{"compound": "LaYCo2O6", "space_group": "R32", "method": "LDA", "enthalpy of formation [eV atom⁻¹]": -2.7}
{"compound": "W4MoN5", "space_group": "P-6m2", "method": "AM05", "average DOS within approximately ±0.4 eV of the Fermi level [states/eV per atom]": 0.532}
{"compound": "SrCo2As2", "space_group": "I4/mmm", "system": "(101) surface, 7.4 Å film", "method": "optB88-vdW", "average DOS within approximately ±0.2 eV of the Fermi level [states/eV per atom]": 0.551}
{"compound": "PtPd3Ni2Si3", "space_group": "Amm2", "system": "(010) surface plane, 5.3 Å film", "method": "GGA-PBE", "average DOS within approximately ±0.2 eV of the Fermi level [states/eV per atom]": 0.349}
{"compound": "GaAl7N8", "space_group": "Cmmm", "system": "Pb substitutional on Al (site 1 of 4), 1 in 14", "method": "GGA-PBEsol", "substitution energy E_sub [eV]": 8.8}
{"compound": "HgTe", "space_group": "F-43m", "system": "(110) surface, 9.2 Å film", "method": "MACE-MPA-0 (machine-learned potential)", "surface energy [J/m²]": 0.1}
{"compound": "SnSiO4", "space_group": "Cmmm", "system": "(010) surface, 6.4 Å film", "method": "LDA", "surface energy [J/m²]": 1.3}
{"compound": "TaNbSb2", "space_group": "Imm2", "system": "(010) surface plane, 3.7 Å film", "method": "GGA-PBEsol", "⟨dNN⟩ [Å]": 2.721, "slab thickness between the outermost nuclei [Å]": 5.351, "separation of the closest pair of atoms [Å]": 2.652}
{"compound": "Ga2AlAsSb2", "space_group": "Imm2", "method": "PET-MAD-S 1.6+D3(BJ) (machine-learned potential)", "remark": "without LO-TO splitting", "highest phonon wavenumber at q = 0 (without LO–TO splitting) [cm-1]": 350}
{"compound": "wakefieldite (yttrium orthovanadate)", "system": "Ti substitutional on vanadium, 1 in 6", "method": "GGA-PBEsol", "remark": "doubtful", "substitution energy E_sub [eV]": 1.2}
{"compound": "TiAg", "space_group": "P4/nmm", "system": "(100) surface plane, 8.5 Å film", "method": "r²SCAN", "surface energy [J/m²]": 1.8}
{"compound": "Hg2Zn3S5", "space_group": "R3m", "system": "(11-20) surface plane, 7.8 Å film", "method": "r²SCAN", "remark": "doubtful: it includes the strain energy of another functional's geometry", "surface energy [J/m²]": 0.3}
{"compound": "CaCdPb", "space_group": "P-62m", "method": "GGA-PBEsol", "lattice parameter along the a axis [Å]": 7.689, "lattice constant c [Å]": 4.741, "crystal density [g/cm3]": 7.382, "⟨dNN⟩ [Å]": 3.073, "separation of the closest pair of atoms [Å]": 2.948}
{"compound": "Ru2CoCuAl8", "space_group": "P4/mmm", "system": "Pd substitutional on Ru (next to 8 Al and 2 Co), 1 in 8", "method": "GGA-PBEsol", "remark": "doubtful: it includes the strain energy of another functional's geometry", "substitution energy E_sub [eV]": 0.2}
{"compound": "Mo3Se4S2", "system": "sheet", "method": "GGA-PBE", "enthalpy of formation [eV atom⁻¹]": -0.8}
{"compound": "carbon", "space_group": "R-3m", "system": "2D form, 3 layers", "method": "HSEsol", "theoretical E_gap [eV]": 0.0, "lab value": "C (graphene): band gap = 0.5 eV (monolayer, film, epitaxial layer periodically bonded to SiC substrate, grown at 1360 C; not free-standing graphene, angle-resolved photoemission)"}